Simulation summary

At the r2SCAN level, HfSn7B4N4 (space group Cm) (remark: doubtful: it includes the strain energy of another functional's geometry) shows an energy of mixing from Hf2BN and Sn2BN in the Cmcm structure of -40.55 meV/atom.